YMn₃Ni₂ [P6/mmm, #191] was studied in PBEsol (remark: not the ground state), where its net magnetization equals 0.6 Bohr magnetons per atom.